DFT results

Formula  Symmetry  Theory  Remark  Formation energy [eV per atom]
rhombohedral LaPt2Sn  R-3m, rhombohedral  DFT (PBEsol)  -  -0.89
MgHfNi2  Fm-3m  r²SCAN+rVV10  -  -0.31
tetragonal InGa4Sb5  I-4, tetragonal  PBEsol+D3  doubtful: it includes the strain energy of another functional's geometry  -0.11
SrMg2Zr2O7  Imm2  r²SCAN+D3(BJ)  doubtful: it includes the strain energy of another functional's geometry  -3.38
rhombohedral MgLu2IrO6  R-3, rhombohedral  MS-B86bl  doubtful: it includes the strain energy of another functional's geometry  -2.27
AgCuIn2S4  I-42m  PET-OMat-S (machine-learned potential)  -  -0.47
monoclinic Ac4N2Se2O  Cm, monoclinic  DFT (PBEsol)  -  -1.92
tetragonal Cs2PbCl2At2  I4/mmm, tetragonal  DFT (PBEsol)  -  -1.44